First-principles data

An O atom (neighbours Zn at 1.95 Å (which has 4 O), In at 2.07 Å (5 O), In at 2.12 Å (6 O); 2.51 Å from the defect) at interstitial H (charge -1; as H on metal; nearest metals Zn at 1.7 Å, Zn at 1.8 Å, In at 2.2 Å, Zn at 2.5 Å and In at 3.2 Å) in InGaZnO4 with an amorphous structure was studied in HSE06 ΔSCF on r2SCAN geometries (remark: not checked against measurements; a learned potential made the glass; usually not the lowest form at this charge; without the cell's charged background, about 0.2 eV higher per unit of positive charge), where its O 1s binding energy relative to the average for oxygen in the defect-free film equals -0.99 eV.
Within r2SCAN+rVV10//rev-vdW-DF2, the reaction MoF5* → MoF4* + F* on Si-terminated tetragonal MoSi2(112) (remark: this method puts whole depositions too far uphill) is found to have a reaction energy with each species adsorbed separately of -0.97 eV.
the gas-phase dissociation Nb(NtBu)Br3 → Nb(NtBu)Br2 + Br was studied in B2GP-PLYP-D3(BJ)//ωB97X-D3(BJ) (remark: not checked against measurements), where its bond cleavage energy at 0 K equals 4.13 eV.
Within rev-vdW-DF2 on r2SCAN+rVV10 geometries, the reaction Si-O + NH3 → Si-NH2 + H-O of one molecule with one Si-O bond in amorphous SiO2 network averaging 1/6 OH group per Si atom (model stoichiometry Si36O75H6) (single site chosen for a low-energy product: bond length 1.62 Å, Si under attack with 4 O neighbors, departing O with 2 Si neighbors and a bond angle of 152°) (remark: the same calculation in r2SCAN+rVV10 missed its lab check on reaction energies; the glass is a bond-switching model) is found to have a ΔE_rxn (vs. free molecule + empty glass, negative = favourable) of -0.35 eV.
Within a collision-limit estimate on PBE0-D3(BJ), the gas-phase reaction Ir(acac)(chd) → Ir(acac) + chd (acac: acetylacetonato, chd: 1,3-cyclohexadiene) (remark: not checked against measurements) is found to have a log₁₀ of the upper-bound high-pressure-limit rate coefficient in s⁻¹ at 200 °C of -25.5, a log₁₀ of the upper-bound high-pressure-limit rate coefficient in s⁻¹ at 300 °C of -17.5 and a log₁₀ of the upper-bound high-pressure-limit rate coefficient in s⁻¹ at 400 °C of -11.9.
an isolated S⁰–Hf⁰ atom pair (lowest electronic state obtained, classical binary collision, repulsive part of the potential only, sulfur on hafnium at rest, incident energy in the lab frame) was studied in scalar-relativistic r2SCAN (remark: not checked against measurements), where its Sn at 118 eV equals 122 eV Å², its Sn at 354 eV equals 227 eV Å², its Sn at 1180 eV equals 397 eV Å² and its Sn at 3539 eV equals 614 eV Å².
Within HSE06+D3(BJ), Cl on S's site near the interface of amorphous HfO2 on monolayer MoS2 (1.3 Å into the monolayer MoS2 from interface 1) (remark: one site in one model; includes a wider rearrangement of the stack; a broken-symmetry spin state; its depth differs with its charge; this method missed its lab check) is found to have a thermodynamic charge transition level ε(+1/-2) relative to the valence band maximum of monolayer MoS2 of 1.75 eV and a thermodynamic charge transition level ε(0/-2) relative to the valence band maximum of monolayer MoS2 of 1.80 eV.
the elementary step H2* → 2H* on Ir(111) in the presence of 5.8 CO* per nm² (slab cell with a surface area of 1.03 nm²) was studied in optB88-vdW//rev-vdW-DF2 (remark: the same calculation in rev-vdW-DF2 missed its lab check on clean surfaces' barriers; the saddle is mainly another motion than the bond's breaking), where its activation barrier relative to the adsorbed reactant equals 0.16 eV, its reverse barrier referenced to the products adsorbed separately equals 0.82 eV and its ETS − E(gas-phase reactant) equals 0.05 eV.
Trimethylamine adsorbed on amorphous Al2O3 surface bearing 7.2 OH groups per nm² (in-plane cell area 1.11 nm²) was studied in transition-state theory on ωB97M-V//r2SCAN+rVV10 (remark: not checked against measurements; one patch of a glass that a learned potential made; the slab has a lower form), where its molecular desorption activation energy from the local Arrhenius slope at 250 °C equals 1.34 eV, its log10 k_des (k_des in s⁻¹) for desorption of the intact molecule at 150 °C equals 1.4, its log10 k_des (k_des in s⁻¹) for desorption of the intact molecule at 250 °C equals 4.5, its log10 k_des (k_des in s⁻¹) for desorption of the intact molecule at 350 °C equals 6.6 and its log10 k_des (k_des in s⁻¹) for desorption of the intact molecule at 450 °C equals 8.0.
Within r2SCAN+rVV10, SiH3(NMe2) adsorbed on α-cristobalite SiO2(101) with 4.9 Si-CH3 per nm² (intact molecule, surface coverage 0.61 nm^-2) is found to have a net Bader charge of the adsorbate of 0.01 e and a ΔE_vac on adsorption of 0.10 eV.
one Ca atom on free-standing monolayer 1H-WSe2 with two Se vacancies, one in each face and as close as they can be was studied in RPBE on r2SCAN+rVV10 geometries (remark: not checked against measurements), where its through-sheet diffusion barrier from where the atom lands equals 4.74 eV.
An In atom (neighbours O at 2.09, 2.13, 2.19, 2.29, 2.45 and 2.54 Å; nearest metal Zn at 2.98 Å; 5.24 Å from the defect) at an O vacancy (charge +1; the missing O was bonded to 1 In and 3 Zn; nearest metals In at 2.0 Å, Zn at 2.4 Å, Zn at 2.5 Å, Zn at 2.7 Å and Zn at 3.7 Å) in a-In–Ga–Zn–O with cation ratio In:Ga:Zn = 5:1:6 was studied in HSE06 on r2SCAN geometries (remark: not checked against measurements; a learned potential made the glass; this method's Ga and In couplings were 30 to 70% too small in two measured radicals; the isotropic part lacks core polarization; this form is never the stable one in HSE06), where its ¹¹⁵In isotropic hyperfine coupling constant equals 40.5 MHz, its principal ¹¹⁵In hyperfine coupling constant of least magnitude equals 38.7 MHz, its principal ¹¹⁵In hyperfine coupling constant of intermediate magnitude equals 38.9 MHz and its strongest principal hyperfine coupling to the indium-115 nucleus equals 43.9 MHz.
Within RPBE on r2SCAN geometries, Pd diffusion via vacancies in cubic ruthenium aluminide (#221) (substitutional on the Ru site, paired with V_Ru) (remark: not checked against measurements) is found to have an Eb(solute–vacancy), with Eb > 0 for attraction of 0.13 eV.
The reaction N-H* + HfCl4 → N-HfCl3* + HCl on β-Si3N4(0001) surface with OH and NH densities of 6.0 and 6.0 nm⁻², respectively (in-plane cell area 1.50 nm²) was studied in r2SCAN+rVV10 (remark: other bonds change too; the slab has a lower form), where its d(Hf–N) of the new bond in the product equals 2.11 Å.
Within DFT (r2SCAN), a Zn atom (bonded to 4 O; 2.48 Å from the defect) at an O vacancy holding two H (charge +2; as one H on metal and a hydroxyl; the missing O was bonded to 2 Ga and 1 Zn; nearest metals Ga at 1.7 Å, Zn at 1.9 Å, Ga at 2.5 Å, Ga at 3.1 Å and In at 3.5 Å) in a-In–Ga–Zn–O with cation ratio In:Ga:Zn = 1:3:2 (remark: not checked against measurements; a learned potential made the glass; without the cell's charged background, about 0.2 eV higher per unit of positive charge; with the core hole its sign may differ) is found to have a Zn 1s binding energy shift without final-state effects, relative to the Zn average in the defect-free film of 0.23 eV and an initial-state chemical shift of the Zn 1s XPS binding energy from the same atom's defect-free value of 0.39 eV.
Within r2SCAN+rVV10//rev-vdW-DF2, the reaction Ti(N(CH3)2)2(Cp)* → Ti(N(CH3)2)(Cp)* + N(CH3)2* on Si-terminated TiSi(210) (axes b < c < a) (remark: this method puts whole depositions too far uphill) is found to have a reaction energy with each species adsorbed separately of -0.10 eV.